With r²SCAN molecular dynamics, we obtain for a recoiling N atom in AlN [P63mc] (wurtzite structure, bonded to 4 Al, 192-atom cell at 0 K, kicked along [0.45 -1 0.55 0.56], 32° from pointing at a bonded neighbour, on a line that passes 1.0 Å from the Al atom 1.6 Å ahead, one trajectory after a recoil of 22.6 eV) a PKA displacement at t = 2.55 fs of 0.44 Å, a PKA displacement at t = 3.84 fs of 0.65 Å, a PKA displacement at t = 5.17 fs of 0.83 Å, a PKA displacement at t = 8.28 fs of 1.17 Å, a PKA displacement at t = 12.12 fs of 1.50 Å and a PKA displacement at t = 17.6 fs of 1.92 Å.